Computed values

| compound | symmetry | case | theory | remark | result |
|---|---|---|---|---|---|
| SnSbAs2 | R3m, #160 | - | r²SCAN | - | average DOS within approximately ±0.4 eV of the Fermi level 0.398 states/eV per atom |
| NaBeP | P-6m2 | - | HSE12s | - | calculated band gap 1.24 eV |
| MgLaPd2Al(100) slab | P4/nmm, #129 | slab thickness = 6.4 Å | HSE06 | doubtful: it includes the strain energy of another functional's geometry | surface energy σ 1.08 J/m² |
| NiAl2 | C2/m, #12 | - | LDA | - | formation energy per atom -0.29 eV/atom |
| Sc2In2AlGa2N7 | Cm, #8 | - | BEEF-vdW | - | CBM effective mass 0.22 mₑ |
| RhPt3 | Pm-3m | - | GGA-PBEsol | - | calculated band gap 0.00 eV |
| HgPbTe2 | P4/mmm, #123 | - | r²SCAN | - | shear modulus (VRH average) 15.75 GPa; E_VRH 42.11 GPa; ΔE_mix vs. Fm-3m PbTe and Fm-3m HgTe 49.30 meV atom⁻¹; Poisson's ratio (Voigt–Reuss–Hill average) 0.337; v_L (polycrystal) 2.718 km/s; aggregate shear-wave velocity V_S 1.349 km/s |
| Sc5Co2Te | Fmmm, #69 | vanadium-for-Sc substitution (4-fold site), 1 of 20 replaced | r2SCAN+SOC | - | average DOS within approximately ±0.4 eV of the Fermi level 0.852 states/eV per atom |